NiAuAgSn2 (space group P3m1), at the lattice parameters of PdAuAgSn2 by r²SCAN → average DOS within approximately ±0.2 eV of the Fermi level 0.325 states/eV per atom
Ti5Nb4Al (space group P4/mmm), on the lattice of Ti5W4Al by r²SCAN → average DOS within approximately ±0.2 eV of the Fermi level 1.486 states/eV per atom
BaIrCu2 (space group R-3m), at the lattice parameters of BaNiCu2 by r²SCAN → average DOS within approximately ±0.2 eV of the Fermi level 0.536 states/eV per atom, mean Fermi speed 4.166 10⁵ m/s, Hill shear modulus 27.58 GPa, E_Hill 75.56 GPa, C11 224.8 GPa, C12 112.8 GPa
Zr2CrAg (space group P4/mmm), -1% biaxial strain in the (001) plane by r²SCAN → average DOS within approximately ±0.2 eV of the Fermi level 0.943 states/eV per atom, mean Fermi speed 3.212 10⁵ m/s, elastic strain energy 1.115 meV/atom, average in-plane stress (σxx + σyy)/2 (tensile > 0) -1.157 GPa